Calculated properties

Within r2SCAN, monoclinic RbK2NaBr4 in P2/m (fixed RbK2NaI4 cell) is found to have a calculated E_gap of 4.35 eV. WNbSi4 in P4/nmm was studied in r2SCAN, where its mean atomic volume equals 14.0 A^3/atom. Within r²SCAN+D3(BJ)-ATM, orthorhombic InGa3PSb2As in Pmm2 (ε_[001] = -2%, uniaxial) is found to have a mean atomic volume of 25.9 A^3/atom. Within HISS+SOC, rhombohedral La2Rh3Au in R-3m (fixed La2Rh3Ni cell) is found to have a density of electronic states g(E) within roughly 0.2 eV on either side of the Fermi level of 0.473 states/eV per atom. fluorite-type PtSn2 in Fm-3m was studied in optB88-vdW, where its density of electronic states g(E) within roughly 0.2 eV on either side of the Fermi level equals 0.388 states/eV per atom and its Fermi-surface average of vF equals 8.732 10⁵ m/s. monoclinic Zr6Ni2ON in C2/m was studied in MS-B86bl, where its density of electronic states g(E) within roughly 0.4 eV on either side of the Fermi level equals 0.615 states/eV per atom. Within PBEsol, monoclinic Na2YScS4 in P2/m (remark: doubtful) is found to have an electron band mass of 0.62 m₀. RbAuClF2 in C2/m was studied in PBEsol (remark: doubtful), where its direction-averaged optical dielectric constant equals 2.709 and its mean long-wavelength refractive index equals 1.646.